Simulation summary

We ran r2SCAN on Cu5In4Co (P3m1) (using the CoAg4Cu5 cell parameters) and found that its magnetic moment is 0.16 μB/atom.
We ran r2SCAN on Co4NiV3Si4 (Pm) (remark: doubtful) and found that its magnetic moment is 0.28 μB/atom.